Calculated properties

r2SCAN+rVV10 predicts that orthorhombic Sr$_3$Ag$_2$Sb$_3$ in No. 63 has a field gradient Vzz (Ag) of 4.53 ×10²¹ V/m² and a field gradient's asymmetry (Ag) of 0.33.
r2SCAN+U shifted to the HSE06 gap gives orthorhombic ZnMnF$_4$ in No. 30 a refractive index at long wavelengths of 1.51, an electronic permittivity of 2.29, a refractive index at 589 nm of 1.52, a birefringence at long wavelengths of 0.010, a birefringence at 589 nm of 0.010 and a Abbe number of 71.
r²SCAN predicts that ThCr2Si2-type LaPd$_2$As$_2$ has a plasma frequency of 4.11 eV, a rms Fermi velocity of 6.38 ×10⁵ m/s, a resistivity times mean free path of 19.1 ×10⁻¹⁶ Ω m², a lowest plasma frequency of 3.87 eV, a highest plasma frequency of 4.56 eV and a resistivity times mean free path along best axis of 15.2 ×10⁻¹⁶ Ω m².
r²SCAN predicts that orthorhombic La$_4$OS$_4$Cl$_2$ in No. 36 has a hole mass (along c) of 2.0 m_e, a hole mass (along b) of 4.4 m_e and a hole mass (along a) of 7.5 m_e.